Task: estimate the r²SCAN result for H4Li7P (space group No. 139).
Answer: shear modulus μ 35 GPa and E-modulus 78 GPa

Q: What does PBE give for HfGa3 (space group Pm-3m)?
A: The shear modulus μ is 28 GPa and the E-modulus is 78 GPa.

Task: estimate the r²SCAN result for cubic H3La.
Answer: shear modulus μ 33.1 GPa and E-modulus 87 GPa

Task: estimate the r²SCAN+U result for CaFeO3 (space group No. 62).
Answer: shear modulus μ 88.8 GPa and E-modulus 227 GPa

Task: estimate the r²SCAN+rVV10 result for AsRuSc (space group No. 189).
Answer: shear modulus μ 92 GPa and E-modulus 234 GPa

Task: estimate the r²SCAN result for PPd2Zn (space group No. 31).
Answer: shear modulus μ 45 GPa and E-modulus 123 GPa

Q: What does r²SCAN give for ReSiZr (space group No. 189)?
A: The shear modulus μ is 138.7 GPa and the E-modulus is 344 GPa.

Task: estimate the r²SCAN+rVV10 result for BiCuSe2 (space group No. 166).
Answer: shear modulus μ 19 GPa and E-modulus 53 GPa

Task: estimate the r²SCAN result for B2Gd (space group No. 191).
Answer: shear modulus μ 122 GPa and E-modulus 287 GPa

Task: estimate the PBE result for Ce2IrIn8 (space group P4/mmm).
Answer: shear modulus μ 39.2 GPa and E-modulus 98 GPa

Q: What does r²SCAN give for Li2O4W-IV (space group No. 15)?
A: The shear modulus μ is 51.5 GPa and the E-modulus is 127 GPa.

Q: What does r²SCAN give for Ru2Se4Si (space group No. 227)?
A: The shear modulus μ is 38 GPa and the E-modulus is 99 GPa.